At the the mean of r2SCAN and BEEF-vdW level, oxygen adsorbed on Ni(111) after dosing 3 L O2 at 300 K (remark: a bulk oxide is more stable) shows an adsorption energy of the last O atoms of -1.80 eV and a mean O adsorption energy of -2.29 eV. According to BEEF-vdW (VASP), the oxygen left on a one-atom-thick platinum overlayer on the (0001) face of ruthenium by an exposure of 30 L to O2 at 400 K has an adsorption energy of the last O atoms of -0.30 eV and a mean O adsorption energy of -0.25 eV. At the the mean of r2SCAN and BEEF-vdW level, oxygen on Ru(0001), after 1 L of O2 at 200 K shows an adsorption energy of the last O atoms of -2.26 eV and a mean O adsorption energy of -2.62 eV. According to the mean of r2SCAN and BEEF-vdW, oxygen adsorbed on Ti(0001) after dosing 37 L O2 at 400 K (remark: a bulk oxide is more stable) has an adsorption energy of the last O atoms of -4.48 eV and a mean O adsorption energy of -5.58 eV. According to BEEF-vdW (VASP), oxygen adsorbed on Co(0001) after dosing 1000 L O2 at 600 K has an adsorption energy of the last O atoms of -1.31 eV and a mean O adsorption energy of -1.95 eV. At the PET-MAD (a learned potential) level, oxygen adsorbed on Nb(110) after dosing 300 L O2 at 600 K shows an adsorption energy of the last O atoms of -4.93 eV and a mean O adsorption energy of -5.46 eV. At the r2SCAN (VASP) level, oxygen adsorbed on Zr(0001) after dosing 103 L O2 at 400 K shows an adsorption energy of the last O atoms of -5.04 eV and a mean O adsorption energy of -6.03 eV. According to r2SCAN (VASP), oxygen on a monolayer of Mo on W(110), after 30 L of O2 at 400 K has an adsorption energy of the last O atoms of -4.20 eV and a mean O adsorption energy of -4.34 eV. According to r2SCAN (VASP, hop ceiling: 8), oxygen adsorbed on Rh(111) after dosing 1000 L O2 at 250 K has an adsorption energy of the last O atoms of -1.55 eV and a mean O adsorption energy of -1.85 eV.